First-principles data

compound; space group; system; method; remark; result
OsAl; Pm-3m; Mo migration by the vacancy mechanism, starting from Mo on Os's site and a vacancy of Os, whose lowest pair has Mo moved to Al's site; optB86b-vdW on r2SCAN geometries; "not checked against measurements; the host rearranges differently round the pair and the lone vacancy"; solute-vacancy binding energy (positive if they attract) 0.40 eV
Ti on Hf's site near the interface of monoclinic HfO2(001) on amorphous SiO2; -; distance from interface 2 into m-HfO₂: 0.8 Å, site bonded to 7 oxygen atoms; DFT (r2SCAN); "one site in one model; one charge is only metastable; a lower electronic state wasn't relaxed; the same calculation in HSE06 missed its lab check"; transition level above valence band of monoclinic HfO2 (-1/-2) 5.46 eV
excess Rh atom in non-crystalline ZnSnO₃; -; ensemble mean over amorphous models, lowest-energy site in each; DD-PBE0 on r2SCAN geometries; "not checked against measurements; a learned potential made the glass; charge or spin leaves the guest in some cells; an electronic state is unsure; a charge between them is left out, as it didn't stay on the guest"; transition level above valence band (+3/-1) 2.73 eV
non-crystalline In–Ga–Zn oxide with [In]:[Ga]:[Zn] = 1:1:2; -; "Ga atom (bonded to 6 O; 3.80 Å from the defect) at an O vacancy with one H 2.4 Å away (charge -1; as H on metal; the missing O was bonded to 1 In, 1 Ga and 2 Zn; the metals nearest to the vacant site are Zn at 1.5 Å, Zn at 1.6 Å, In at 2.0 Å, Ga at 3.0 Å and Ga at 3.6 Å)"; HSE06 on r2SCAN geometries; "such values missed their lab check; a learned potential made the glass; it may ionize in a larger cell; metals trap two of the electrons, and in HSE06 such forms are almost never as stable as charge +1; includes a lasting rearrangement of the glass"; quadrupole coupling C_Q of ⁷¹Ga 15.1 MHz
excess Rh atom in non-crystalline Ta₂O₅; -; q = +2 e, averaged over the simulation cells; DFT (r2SCAN); a learned potential made the glass; "Bader charge of Rh (at the start of migration) 1.09 e; net spin moment (at the start of migration) 1 μB; distance from Rh to its nearest atom (at the start of migration) 1.97 Å; strain energy of the glass (at the start of migration) 1.93 eV"
complex of fluorine with a Si dangling bond (back-bonded to 2 Si + 1 O) in the near-interface region of HfSiO₄ on Si(001); -; depth 0.7 Å in the Si, upper (001) face against HfSiO₄, interface 1; hybrid DFT (HSE06); "one site in one model; the site was built around H, so may be tight; a lower structure may be missing; not checked against measurements"; "binding energy (positive if bound) relative to interstitial F 8.0 Å into the Si (Fermi level at the VBM of Si) 2.50 eV; binding energy (positive if bound) relative to interstitial F 8.0 Å into the Si (Fermi level at mid-gap of Si) 3.42 eV; binding energy (positive if bound) relative to interstitial F 8.0 Å into the Si (Fermi level at the CBM of Si) 3.34 eV"
α-cristobalite SiO₂(101) at a hydroxyl coverage of 4.9 nm⁻² (one OH per silanol Si); -; "reaction O-GaEt2* + NH2 → O-GaEt(CH2CH2)* + NH3 (hydrogen abstraction by a radical; following O-H* + GaEt3 → O-GaEt2* + C2H6; the grafted Ga is bonded to one O and one OH of the surface), lateral cell size 1.63 nm²"; rev-vdW-DF2//r2SCAN+rVV10; "not checked against measurements; depends by tenths of an eV on whether the radical is hydrogen-bonded; depends on whether the radical takes a hydrogen bond"; "activation barrier (from the adsorbed state) -0.02 eV; transition-state energy (relative to the separated reactants) -0.55 eV; reverse barrier (from the adsorbed products) 0.73 eV; overall barrier (largest rise from any state to a later one, desorption included) 0.67 eV"
non-crystalline In–Ga–Zn oxide with [In]:[Ga]:[Zn] = 1:2:1; -; "O atom (bonded to 3 In and 1 Ga; to 2 In and 1 Ga without the defect; 3.59 Å from the defect) at an O vacancy (charge 0; the missing O was bonded to 2 In, 1 Ga and 1 Zn; nearest metals Zn at 1.7 Å, In at 2.1 Å, In at 2.1 Å, Ga at 2.5 Å and In at 3.3 Å)"; LAK on r2SCAN geometries; "such values missed their lab check; a learned potential made the glass"; quadrupole coupling C_Q of ¹⁷O -2.67 MHz
cyclic C(CH₃)CH₂CH₂CHCH adsorbed on the Ir(100) surface; -; -; r2SCAN+rVV10//rev-vdW-DF2; the same calculation in rev-vdW-DF2 missed its lab check; formation energy (against CH4(g) and H2(g)) 3.99 eV
*Mo(CH₂CHCH₂)₄ → *Mo(CH₂CHCH₂)₃ + *CH₂CHCH₂ on Mo(110) (CH₂CHCH₂ precoverage 2.9 nm⁻²); -; lateral cell area: 1.75 nm²; RPBE//rev-vdW-DF2; "the layer rearranges into a higher form than its reference, and a lower one may exist; the search may have missed a lower arrangement of the layer; any barrier to entering the layer is left out; no saddle, and the path may rise further"; energy of the proposed path's top relative to the gas-phase reactant 1.21 eV
hydroxylated monoclinic HfO2(001), with 7.6 bridging OH per nm², after adding 7.6 HF per nm²; -; one impact of a neutral 50 eV Ar atom, incident along the normal, aimed at a point 0.1 Å from the highest Hf atom, on a line that passes 0.70 Å from F at the top and 1.99 Å from H at the top, slab at 0 K, depths below the host's highest atom, negative above it; r2SCAN molecular dynamics; "the total energy wasn't well conserved; one trajectory, not a mean"; "kinetic energy of the slab (at 174.6 fs) 14.02 eV; kinetic energy of the slab (at 376.8 fs) 10.03 eV"
GaAlAs₂:S (P-4m2, [S] = 6.8×10²⁰ cm⁻³, 3.12% of As sites); -; long-range-ordered alloy, regularly spaced neutral dopants, constrained to the pristine r2SCAN cell, no SO coupling; HSE06 on r2SCAN geometries; "not checked against measurements; the sampled k-points may miss some valleys"; Fermi level above the conduction band edge (undoped host with as many electrons in jellium) 0.395 eV
short-circuited Rh(111)/Pca2_1-ZrO₂(001)/Rh(111) heterostructure; -; 8 cation layers, mismatch taken up by straining the fcc Rh, abrupt interfaces, no domain walls, P = 0 taken at cubic fluorite; r2SCAN+rVV10; not checked against measurements; out-of-plane electric field in the film (negative if it opposes the polarization) 3.8 MV/cm
zinc-blende InP; -; N_{P}–O_{P} center, charge 0, spin 1/2, about Cs symmetry, nucleus: P with 4 In at 2.55 to 2.63 Å, 2.63 Å from the atom with the most spin, mean of 2 alike; r2SCAN on HSE06 geometries; the isotropic part lacks core polarization; "isotropic ³¹P hyperfine coupling a 169 MHz; axial ³¹P hyperfine coupling b (A∥ = a + 2b) 20.8 MHz"
Sc/V co-substituted Pca2₁ ZrO₂ (Sc on 9.38% of cation sites, V on 9.38% of cation sites); -; cell relaxed to zero stress, single Zr₂₆Sc₃V₃O₆₄ SQS, lowest-energy polarization inversion path found with no imposed uniformity, 32 f.u.; DFT-LDA; not checked against measurements; switching barrier 9.0 meV per formula unit
a single Ru adatom at a B step (with a triangular microfacet) of Mg(0001); -; -; r2SCAN+rVV10; "this method missed its lab check on metal adatoms; the adatom is metastable, as it's lower once it enters or rearranges the surface; functionals disagree on its spin"; adsorption energy at the step's foot, from the free atom (negative if bound) -4.417 eV
interstitial Ag in a-SiOₓ with stoichiometry parameter x = 1.5; -; q = +1 e, averaged over the simulation cells; PBEsol on r2SCAN geometries; "not checked against measurements; the glass is a bond-switching model"; barrier to migrate 10 Å from its lowest site 0.47 eV
adsorbed Ag monomer on compressively strained Cu(100) (1.5%, biaxial); -; -; r2SCAN+rVV10; this method missed its lab check on metal adatoms; adsorption energy from the free atom (negative if bound) -2.841 eV
one C atom on free-standing graphene with a divacancy whose 4 rim atoms are replaced by N and O in turn; -; -; r2SCAN+rVV10; "r2SCAN+rVV10 missed the one such barrier measured; only between two bound sites, not for getting free; assumes that the spin changes freely; leaving the opening costs more; changing places with one of the sheet's atoms may be far easier"; barrier to pass through the sheet from where it lands 1.10 eV
the transition state of the gas-phase oxidative addition MoI4 + N2H4 → Mo(NH2)2I4; -; triplet path, step 2 of 2; ωB97X-D3(BJ); -; "N-N distance (bond that the reaction breaks) 1.94 Å; N-N Mayer bond order (bond that the reaction breaks) 0.50; Mo-N distance (shorter bond that the reaction forms) 2.03 Å; Mo-N Mayer bond order (shorter bond that the reaction forms) 0.89; Mo-N distance (longer bond that the reaction forms) 2.18 Å; Mo-N Mayer bond order (longer bond that the reaction forms) 0.59"
a shorted capacitor of polar (Pca21) Hf0.5Zr0.5O2 (001) between O-ended RuO2(100) electrodes; -; 8 cation planes thick, ordered alloy, rutile RuO2 strained to fit the film, abrupt single-domain model, polarization counted from cubic fluorite, with 1/2 N added for each outermost cation at its top interface, polarized away from the top interface, at the interface that the polarization points away from; r2SCAN+rVV10; "not checked against measurements; the film reconstructed here"; "areal density of contacts from the film's O to the electrode's Ru 5.0 per nm²; shortest length of contacts from the film's O to the electrode's Ru 1.93 Å; mean length of contacts from the film's O to the electrode's Ru 1.99 Å; areal density of contacts from the film's Zr to the electrode's O 3.8 per nm²; shortest length of contacts from the film's Zr to the electrode's O 2.16 Å; mean length of contacts from the film's Zr to the electrode's O 2.17 Å"
excess Ir atom in non-crystalline Sc₂O₃; -; EF at midgap; DD-PBE0 on r2SCAN geometries; "not checked against measurements; a learned potential made the glass"; most stable charge state 1 e
Si vacancy near the Al₂O₃/4H-SiC(0001) interface; -; 4.0 Å into the 4H-SiC from interface 2, the C face, (000-1), of 4H-SiC against Al2O3, at a site bonded to 4 C, Fermi level at the VBM of 4H-SiC, against Si; HISS; "one site in one model; the defect moves or rebonds away from this site; includes a wider rearrangement of the stack; involves a charge that breaks a bond of the interface's own; not converged with the cell's size; not checked against measurements"; "formation energy (charge -2) 9.84 eV; formation energy (charge -3) 12.48 eV"
ordered Mg₀.₅Zn₀.₅Se; P4̄m2; Clᵢ center, atomically ordered alloy; hybrid DFT (HSE06); -; distance from the Cl atom to its nearest neighbour, Mg (charge -1) 2.35 Å